InGa₃BAs₅ (R3m, rhombohedral), on the lattice of InGa3BP5; LDA; electronic density of states near the Fermi level (within about 0.2 eV): 0.025 states/eV per atom